Simulation summary

Th₂Y₂N₃ (01-15) surface (R-3m, rhombohedral) / r²SCAN / surface energy γ: 1.24 J/m²
NbTe₃I (110) surface (C2/c, monoclinic) / r²SCAN+rVV10 / surface energy γ: 0.17 J/m²